Computed values

Calculations on tetragonal ordered W0.5Mo0.5Si2 (I41/amd) with MACE-MPA-0 (machine-learned potential) yield a bulk elastic modulus of 277 GPa. With PBEsol, we obtain for tetragonal Th2Cu (I4/mcm) a bulk elastic modulus of 82 GPa. Calculations on trigonal HfMoC (P3m1) with PBE yield a bulk elastic modulus of 210 GPa. Calculations on orthorhombic PtPdSi2 (Pmn21) with MACE-MPA-0 (machine-learned potential) yield a bulk elastic modulus of 165 GPa. Calculations on YLu3Ni4Sb4 (P-43m) with PBEsol yield a bulk elastic modulus of 106 GPa. With LDA, we obtain for orthorhombic ordered Sn0.25Ge0.125Si0.625 (Amm2) a bulk elastic modulus of 77 GPa. With PBEsol, we obtain for cubic Nb4CN3 (Pm-3m) a bulk elastic modulus of 332 GPa. Calculations on tetragonal Ti2HfCN2 (I4/mmm) with PET-OMAD-S (machine-learned potential) yield a bulk elastic modulus of 256 GPa. Calculations on monoclinic Ge5SiP6 (Cm) with PET-OMat-S+D3(BJ) (machine-learned potential) yield a bulk elastic modulus of 46 GPa. With SevenNet-0 (machine-learned potential), we obtain for rhombohedral In4Ga3PAs6 (R3m) a bulk elastic modulus of 49 GPa. Calculations on In2GaAlSb4 (R3m) with MACE-MPA-0 (machine-learned potential) yield a bulk elastic modulus of 44 GPa. Calculations on tetragonal NaAg2SbS4 (I-42m) with PET-OMAD-S (machine-learned potential) yield a bulk elastic modulus of 39 GPa. With PBE, we obtain for LiMnAsO4 (I-4) a bulk elastic modulus of 50 GPa. With PBE+D3(BJ), we obtain for tetragonal Au2WS4 (P-42m) a bulk elastic modulus of 30 GPa. Calculations on monoclinic Ga2Al2SiO8 (C2/m) with MACE-MPA-0+D3(BJ) (machine-learned potential) yield a bulk elastic modulus of 181 GPa. With GFN1-xTB (tight binding), we obtain for cubic Co6NiRuSi16 (Fm-3m) a bulk elastic modulus of 150 GPa.